Simulation summary

According to r2SCAN with HSE06 band edges, arsenic in an interstitial position (Asᵢ) in Al₇ScN₈ in Cm (alloy with ordered site occupancies) (remark: a lower state may be missing) has a most positive stable charge of 5 e.
At the PBEsol on HSE06 geometries level, P on Hf's site in monoclinic HfO2 in P21/c (charge 0, spin 1/2, about C1 symmetry, nucleus: O with 1 P at 1.57 Å and 2 Hf at 2.22 to 2.26 Å, 1.57 Å from the atom with the most spin) (remark: this charge is never the stable one) shows an isotropic ¹⁷O hyperfine constant A_iso of -32.9 MHz, an anisotropic ¹⁷O hyperfine coupling constant b (A∥ = a + 2b) of -15.7 MHz, an eQV_zz/h at the ¹⁷O nucleus of -5.19 MHz and a Voronoi spin population of the atom of 0.089 electrons.
At the PBEsol ΔSCF on r2SCAN geometries level, Bi on Ti's site in anatase TiO2 in I41/amd (charge +1, atom: O with 2 Ti at 1.93 to 2.01 Å and 1 Bi at 2.05 Å, 2.0 Å from the defect) (remark: such values missed their lab check) shows an O 1s BE shift vs. pristine crystal of 0.34 eV.
At the PBEsol level, the Σ11 (113)[1-10] symmetric tilt grain boundary in CsCl-type RhAl (remark: not checked against measurements) shows a W_sep of 3.64 J/m^2.
At the r2SCAN+rVV10 on rescaled rev-vdW-DF2 geometries level, one N atom filling a single Ni vacancy 4.3 Å beneath the Al-terminated (100) facet of NiAl (N displaced from the lattice site after relaxation) (remark: the same calculation in rev-vdW-DF2 missed its lab check on pure metals; the clean slab may be magnetic) shows a substitution energy ΔE_sub (N source: NH₃ gas minus 3/2 H₂, Ni sink: bulk ferromagnetic Ni) of 2.38 eV.
At the RPBE//rev-vdW-DF2 level, CHCC adsorbed on the W (110) facet (remark: the same calculation in rev-vdW-DF2 missed its lab check) shows a formation energy (reference species: CH₄(g), H₂(g)) of 3.39 eV.
According to r2SCAN-D4//ωB97X-D3(BJ), the reactant complex of the gas-phase silylation MoBr4 + Si2H6 → Mo(SiH3)Br3 + SiH3Br (triplet) (remark: not checked against measurements) has an enthalpy relative to the separated reactants at 298 K of -2.9 kJ/mol.
At the r2SCAN ΔSCF on r2SCAN+rVV10 geometries level, a C atom (bonded to 2 H and 2 F) of gaseous difluoromethane (CH2F2) (one molecule in free space) shows a C 1s XPS binding energy on the vacuum scale with single-line experimental calibration of 296.35 eV, a C 1s CLS relative to C coordinated to 4 H in an isolated CH₄ molecule of 5.51 eV, an initial-state term of ΔEB(C 1s) relative to C attached to 4 H in CH₄ gas of 5.09 eV and a core-hole screening part of the C 1s CLS relative to C coordinated to 4 H in an isolated CH₄ molecule of 0.42 eV.
At the rev-vdW-DF2 level, SiMe2(NMe2)2 adsorbed on Co(0001), with a full layer of H in fcc hollows (non-dissociative adsorption, θ = 1.19 nm⁻²) (remark: not checked against measurements; at best metastable, as a reacted form is lower in r2SCAN+rVV10) shows a binding energy to the surface (negative if bound) of -0.59 eV.
According to ωB97M-V//ωB97X-D3(BJ), the gas-phase bond fission of SO₂Br₂ yielding SOBr₂ + O (remark: not checked against measurements) has a BDE(0 K) of 3.93 eV.
According to r²SCAN, O interstitial at the asymmetric 77° (9 5̄ 4̄ 3̄)/(3̄ 8 5̄ 7̄) grain boundary in hcp Ru (MLFF-screened site, rank 3 out of 116 counting from the most stable, areal solute concentration 1.09 atoms/nm²) (remark: not checked against measurements) has a segregation energy E_seg, referenced to the lowest-energy site in bulk Ru (negative means segregation is favorable) of -2.25 eV.
According to unimolecular rate theory on ωB97M-V//PBE0-D3(BJ), gaseous Al(acac)Cl2 (10 Pa in 100 Pa of N2, acac: acetylacetonate) (remark: this method missed its lab check on main-group rates; faster routes may be missing) has a log10 of an upper bound on the summed rates of all one-step unimolecular decomposition channels in s⁻¹ at 100 °C of -29.1, a log10 of an upper bound on the summed rates of all one-step unimolecular decomposition channels in s⁻¹ at 200 °C of -18.5, a log10 of an upper bound on the summed rates of all one-step unimolecular decomposition channels in s⁻¹ at 300 °C of -12.3, a log10 of an upper bound on the summed rates of all one-step unimolecular decomposition channels in s⁻¹ at 400 °C of -8.3 and a temperature for an upper-limit total one-step unimolecular decomposition rate of 0.01 s⁻¹ of 660 °C.
At the r2SCAN+rVV10 level, one Xe atom in organosilicate glass (SiCOH) with CH3/Si = 1 (Si₂₂C₂₂O₃₃H₆₆ model) (lowest-energy interstitial site of one cell, centre 1.97 Å from the nearest pristine host atom, shortest contact with the host Xe···H 3.03 Å, static configuration) (remark: the glass is a bond-switching model) shows a rigid-host harmonic ω_max of the guest of 50 1/cm, a 2nd highest harmonic normal-mode frequency of the gas species with the glass network fixed of 40 1/cm and a 3rd highest guest harmonic frequency in the frozen-host approximation of 30 1/cm.
According to PBE0-D3(BJ)//ωB97X-D3(BJ), the gas-phase bond fission of GaCl(OH₂) yielding Ga(OH₂) + Cl (remark: not checked against measurements) has a BDE(0 K) of 4.82 eV.
At the scalar-relativistic MP2 level, an isolated system of one neutral technetium atom and one neutral tellurium atom (zero of energy at infinitely separated atoms, lowest electronic state obtained) (remark: not checked against measurements) shows an interatomic potential energy U(r) at r = 1.5 Å of 30.18 eV, an interatomic potential energy U(r) at r = 1.6 Å of 18.23 eV, an interatomic potential energy U(r) at r = 1.8 Å of 5.548 eV, an interatomic potential energy U(r) at r = 2 Å of -0.183 eV and an interatomic potential energy U(r) at r = 2.2 Å of -2.328 eV.
At the rev-vdW-DF2 level, the reaction CH3N(C)CH2C(CH2)O* → CH3N(C)CH2C(CH)O* + H* on Ni(111) (remark: not checked against measurements) shows a ΔE_rxn (species adsorbed separately) of 0.03 eV.
At the HSE06 on r2SCAN geometries level, a Zn atom (bonded to 3 O and 1 H; to 4 O without the defect; 1.68 Å from the defect) at an O vacancy holding one H (charge +1; as H on metal; the missing O was bonded to 4 Zn; nearest metals Zn at 1.7 Å, Zn at 2.1 Å, Zn at 2.8 Å, Zn at 3.2 Å and Zn at 3.6 Å) in amorphous oxide of Ga and Zn in the atomic ratio 1:5 (remark: such values missed their lab check; a learned potential made the glass; includes a lasting rearrangement of the glass) shows a C_Q (e²qQ/h) of ⁶⁷Zn of -5.7 MHz.
At the ωB97M-V//ωB97X-D3(BJ) level, gaseous TiF2Cl (name: chlorodifluorotitanium) (remark: not checked against measurements) shows an adiabatic ionization energy of 9.39 eV and an EA (vertical) of 1.15 eV.
According to PBEsol + defect scattering theory, interstitial Ge in NiSi2 in Fm-3m (remark: not checked against measurements; the real crystal may never be dilute in its defects) has a dρ_0/dc (c → 0) of 10.1 μΩ cm per at.%.
At the HSE06 on r2SCAN geometries level, a Zn atom (neighbours O at 1.90, 1.95, 2.03 and 2.05 Å; nearest metal In at 2.97 Å; 2.39 Å from the defect) at interstitial H (charge +1; as a hydroxyl; nearest metals Zn at 2.4 Å, Zn at 2.4 Å, In at 2.5 Å, Ga at 2.6 Å and Ga at 2.9 Å) in a-InGaZnO₄ (cooling rate 3 K/ps) (remark: such values missed their lab check; a learned potential made the glass; includes a lasting rearrangement of the glass) shows a C_Q (e²qQ/h) of ⁶⁷Zn of -21.0 MHz and a quadrupolar asymmetry parameter ηQ of 0.34.
According to r2SCAN+rVV10, the reaction Si-H* + SiH3Me → Si-SiH2Me* + H2 (SiH3Me = methylsilane) on Si(110) at 1 ML H coverage (one H on every top-layer Si) (supercell area of 1.25 nm²) (remark: this method missed its lab check on barriers; a lower path may exist) has a barrier height measured from the adsorbed state of 2.46 eV and an energy of the transition state with respect to the separated reactants of 2.26 eV.
At the r²SCAN level, a free-standing 1.18 nm thick (001) film of NbAs in I41md (8 atomic layers, unlike faces with the top one Nb-terminated, with 8.3 Cl atoms/nm² adsorbed in an ordered layer on the top face, 300 K, current along the less conductive in-plane <100> axis) (remark: not checked against measurements) shows a G_ball/W of 3.35 G₀/nm, a ballistic Landauer conductance per cross-sectional area G/A of 0.220 ×10¹⁵ S/m², a Sharvin conductance per unit area relative to the bulk value of 4.37 and a conductivity ratio σ/σ_bulk assuming equal, constant relaxation times of 2.84.
According to r²SCAN, the 15 O atoms (those within 4 Å of the defect) at an O vacancy holding one H (charge +1; as H on metal; the missing O was bonded to 1 In and 2 Ga; nearest metals Ga at 1.9 Å, Ga at 1.9 Å, In at 2.7 Å, Zn at 3.4 Å and In at 3.5 Å) in amorphous In-Ga-Zn oxide (In:Ga:Zn = 1:3:2) (remark: not checked against measurements; a learned potential made the glass; without the cell's charged background, about 0.2 eV higher per unit of positive charge) has an average defect-induced change in the initial-state O 1s binding energy of the same atoms of 0.13 eV.
At the r²SCAN level, polar o-ZrO₂ with 6.25% of the cations replaced by Sr and 3.12% of the O sites left vacant as compensation (film orientation (001), biaxial strain +2%, alloy model: one Zr₃₀Sr₂O₆₂ SQS, domain state: single, tensor axes: 1 = long axis, 3 = P direction from the fluorite reference) (remark: not checked against measurements) shows a stiffness matrix element C44 of 71 GPa, a stiffness matrix element C55 of 43 GPa and a stiffness matrix element C66 of 68 GPa.
At the PBEsol on r2SCAN+rVV10 geometries level, a freestanding Hf₀.₅Zr₀.₅O₂ membrane with (001) faces and 2 cation layers, derived from the monoclinic P21/c polymorph (bare, with alternating planes of hafnium and zirconium) (remark: not checked against measurements) shows a ΔE_bulk of the parent phase relative to the m-phase (P21/c) of 0.1 meV per cation.
At the TASK on r2SCAN geometries level, 4H-SiC (P63mc) with a substitutional Ga concentration of 3.0×10²¹/cm³ (6.25% of C lattice sites) (neutral dopants periodically arranged on hexagonal sites (4 Si neighbors, symmetry 3m), undoped lattice constants from r2SCAN, SOC omitted) (remark: not checked against measurements; another form is close in energy, and other methods may prefer it) shows a mag. moment/dopant of 0.49 μ_B, a Ga magnetic moment of 0.15 μ_B and a spin moment on the atoms adjacent to Ga of 0.10 μ_B.
At the r2SCAN ΔSCF on HSE06 geometries level, a Zr atom (bonded to 8 O at 2.09 to 2.48 Å; 2.2 Å into the amorphous ZrO2 from the SiO2/ZrO2 interface nearest the channel's upper face) in a stack of ZrO₂-on-SiO₂ dielectric stack on the (001) surface of silicon (remark: atoms' shifts narrowly missed their lab check; one small model of the interface; a final state kept from drawing electrons into an empty level) shows a Zr 3d core-level shift with respect to the mean binding energy in the a-ZrO₂ interior of 0.33 eV.
According to r2SCAN+rVV10, a shorted capacitor of tetragonal (P4mm) PbTiO3 (001) between Pt(001) electrodes (21 cation planes thick, ending in PbO, fcc Pt strained to fit the film, abrupt single-domain model) (remark: not checked against measurements) has a normalized out-of-plane polarization P/P_bulk in the middle of the film of 97 %.
According to PBEsol, the band of the antisymmetric deformation of CH3 bonded to Si (4 modes per cell) at the reacting site after the step O-H* + SiMe3Cl → O-SiMe2Cl* + CH4 on alpha-cristobalite SiO₂ (101) surface carrying 4.9 × 10¹⁴ single silanols/cm² (simulation cell of 1.6 nm²) (remark: not checked against measurements; the product may have lower forms) has an IIR per cell (E ⊥ surface) of 10 km/mol.
According to DD-RSH-CAM, silicon on the germanium site (SiGe) in cristobalite-like GeSe₂ in I4̄2d (remark: this charge state isn't settled) has a minimum Si–Se interatomic distance in charge state 0 of 2.27 Å, an off-centre displacement of the Si atom at charge 0 of 0.01 Å, a minimum Si–Se interatomic distance in charge state -2 of 2.23 Å and an off-centre displacement of the Si atom at charge -2 of 0.13 Å.
At the PBEsol level, polar orthorhombic (Pca21) HfO2 with Y on 6.25% of the cation sites and Ta on 6.25% of the cation sites ((001) film at 0% biaxial strain, one quasi-random Hf28Y2Ta2O64 cell, single domain, axis 1 the long one and 3 along the polarization as counted from fluorite) (remark: not checked against measurements) shows a stiffness matrix element C44 of 89 GPa, a stiffness matrix element C55 of 89 GPa and a stiffness matrix element C66 of 129 GPa.
According to ωB97X-D3(BJ), gaseous SiClBrI2⁺ (doublet, rearranged, cation of: bromochlorodiiodosilane) has a Hirshfeld atomic spin population of bromine of 0.00 and a Hirshfeld spin population ρ_spin of each I of 0.50.